First-principles data

According to LAK on r2SCAN geometries, an O atom (bonded to 1 In, 1 Ga and 2 Zn; to 2 In and 2 Zn without the defect; 3.78 Å from the defect) at an O vacancy holding one H (charge -1; as H on metal; the missing O was bonded to 1 In, 1 Ga and 2 Zn; nearest metals Zn at 1.7 Å, Zn at 1.8 Å, Ga at 1.8 Å, In at 2.6 Å and Zn at 3.3 Å) in a-InGaZnO4 obtained at a quenching rate of 270 K ps⁻¹ (remark: such values missed their lab check; a learned potential made the glass; it may ionize in a larger cell; metals trap two of the electrons, and in HSE06 such forms are almost never as stable as charge +1) has a quadrupole coupling C_Q of ¹⁷O of 2.31 MHz.